First-principles data

When TiMoWReS8 [Pmm2] is calculated with GFN1-xTB (tight binding) (remark: doubtful: it relaxed to a cell whose proportions differ from the given one's by over 8%), the calculated bandgap energy is 0.00 eV.